DFT results

monoclinic ZrO2 (P21/c), Y on Zr's site next to a vacancy of O, charge 0, spin 1/2, on the O site with 3 Zr at a mean 2.09 Å, about C1 symmetry, nucleus: Zr with 7 O at 2.06 to 2.27 Å, 3.4 Å from the atom with the most spin by DFT-HSE06 (remark: not checked against measurements) -> ⁹¹Zr nuclear quadrupole coupling constant (NQCC) -27.1 MHz, η_Q 0.34